Computed values

InAlS2 (space group Ima2) by r2SCAN+rVV10 → electron band mass 0.34 m_0